1. AuInTe2 (Pccm): PBEsol+D4 (remark: doubtful: it relaxed to a cell whose proportions differ from the given one's by over 8%; without LO-TO splitting) highest Γ-point phonon frequency 199 cm-1
2. NiRb₂Cl₅ (No. 107), (1 0 0) facet, film 17.6 angstroms in thickness: r2SCAN+rVV10 E_vac − E_VBM 6.82 eV
3. Mo₂CaSrO₈ (No. 119), neutral native Sr interstitial (Srᵢ), relative to the pure elements, supercell of 36 atoms: MS-PBEl (remark: doubtful: it includes the strain energy of another functional's geometry) E_f 1.03 eV
4. Mo₄W₄Nb₅Ta (No. 38): r2SCAN electronic DOS in a window of about ±0.4 eV centered on the Fermi energy 0.611 states/eV per atom, ΔE_mix vs. Fmmm Ta₃W₂Mo₂ and Fmmm Nb₃W₂Mo₂ 1.017 meV atom⁻¹